Simulation summary

Ag5InF8 in I-4, neutral oxygen in an interstitial position, 28-atom host supercell by r²SCAN+D3(BJ)-ATM -> theoretical largest Eg near the Fermi energy 0.222 eV, theoretical ε(lowest unoccupied) − ε(highest occupied) 0.222 eV